Computed values

[r2SCAN] TlAgZn₂As₂S₆ (I222), (110) slab (remark: may be polar): γ_surf = 0.49 J m-2
[r2SCAN+rVV10] Ba₄AgHgSnSb (P4/mmm): net magnetization = 0.00 μB per atom
[r2SCAN] Tc₃O₈ (Cmmm): rigidity modulus = 98 GPa, modulus of elasticity = 257 GPa
[r2SCAN+rVV10] IrZn₂ (I4/mmm): a-axis plasma frequency = 5.53 eV, plasma frequency along the b axis = 5.53 eV, intraband plasma frequency for c-axis polarisation = 6.36 eV, maximum plasma frequency over all directions = 6.36 eV
[HSE06] CuGaSi₂P₄ (I-4): formation energy from the elements = -0.35 eV atom⁻¹
[r2SCAN] ceria (CeO₂) (Fm-3m), temperature: 300: κph ∥ c (300 K, BTE, r2SCAN) = 13.95 W m-1 K-1 [expt.: thermal conductivity = 12 W/(m K) (ceramic, 300 K)]
[r2SCAN] LiCuBe6Al (R3m): theoretical density = 2.93 g/cm³, decomposition energy (negative if stable) = 23 meV per atom, crystal binding energy relative to isolated atoms = 3.61 eV atom⁻¹, electronic density of states at the Fermi level N(EF) = 0.21 per eV per atom
[r2SCAN] Y₂InH (P4/nmm): rigidity modulus = 34 GPa, modulus of elasticity = 86 GPa
[Boltzmann equation in PET-MAD, on a structure that the potential relaxed and DFT didn't, with Li's mass set to 69] Li₂Zn₃Ge₃O₄N₄ (P-4), temperature: 300, mass of: Li, mass: 69.0: coherence fraction κC/κL at room temperature (MLIP, BTE, one element's mass changed) = 1.44 %, 4ph share of the total scattering rate of heat-carrying phonons at room temperature (phonon BTE with an ML potential, mass substitution on one element) = 4.1 %, mean free path above which phonons carry half of the heat at room temperature (Boltzmann transport equation, machine-learned potential, altered mass for one element) = 93.5 nm, a-axis phonon thermal conductivity κph at room temperature (Boltzmann transport, machine-learned force field, one element's mass artificially changed) = 17.96 W m-1 K-1, κph,b (300 K, BTE with an ML potential, modified mass for one atomic species) = 17.96 W m-1 K-1, c-axis κL at room temperature (MLIP, phonon BTE, one element's mass modified) = 9.47 W m-1 K-1
[r2SCAN+U] SrCaVMoO6 (P21): bulk modulus = 172 GPa
[r2SCAN] LiNi₇O₈ (Cmmm): formation energy from the elements = -1.27 eV atom⁻¹
[HSE06] LiCa7Y2BiS4F16 (Cmcm): calculated Eg^dir = 1.05 eV
[r2SCAN+D4] ScSiTe (P4/nmm): theoretical density = 5.25 g/cm³, decomposition energy (negative if stable) = 194 meV per atom, electronic density of states at the Fermi level N(EF) = 0.45 per eV per atom
[r2SCAN+rVV10] CsNaSn2Sb2 (Pm): formation energy from the elements = -0.27 eV atom⁻¹
[phonons at Γ and the response to a field (r2SCAN)] AgCuMgGeTe₄ (I-4), temperature: 900, bands: hse06, carriers: holes, doping: 19: low-frequency dielectric constant used as input to AMSET = 12.9, effective phonon energy for polar optical scattering = 24 meV
[r2SCAN] Ir₃In₃Ge₄ (Im-3m), (211) slab: γ_surf = 1.10 J m-2